Calculated properties

Compound, Space group, Case, Method, "m_Sb, lowest-energy state [μB]", ΔV_rel (ground state) [Å3], Closest Sb-Zr contact in the lowest-energy structure [Å], Closest Sb-C contact in the lowest-energy structure [Å]
ZrC (zirconium(IV) carbide), "Fm-3m, cubic", "Sb diffusion via vacancies, substitutional on the C site, paired with V_C", r²SCAN, 0, 22.8, 2.58, 3.33